FrCu3TiS4 (P21/m) | DFT (r2SCAN) | energy of formation: -0.98 eV/atom
Ba2CoRuO6 (No. 8) | r²SCAN+U | energy of formation: -2.11 eV/atom
HoPdGe (No. 44) | DFT (r2SCAN) | energy of formation: -1.06 eV/atom
Sr2GaSn2 (No. 12) | DFT (r2SCAN) | energy of formation: -0.63 eV/atom
Mn5Ti3O16 (No. 8) | r²SCAN+U | energy of formation: -2.30 eV/atom
Zr2IrAl3 (No. 166) | DFT (r2SCAN) | energy of formation: -0.83 eV/atom
Pd3Ag2Al (Cmmm) | DFT (r2SCAN) | energy of formation: -0.43 eV/atom
CaAgAl3 (No. 107) | DFT (r2SCAN) | energy of formation: -0.30 eV/atom
Ca6Ge5N2 (No. 59) | DFT (r2SCAN) | energy of formation: -0.83 eV/atom
La4IrCu (No. 11) | DFT (r2SCAN) | energy of formation: -0.37 eV/atom
NaICl2 (No. 166) | r²SCAN+rVV10 | energy of formation: -1.16 eV/atom
HfZr2Cu (P4/mmm) | DFT (r2SCAN) | energy of formation: -0.08 eV/atom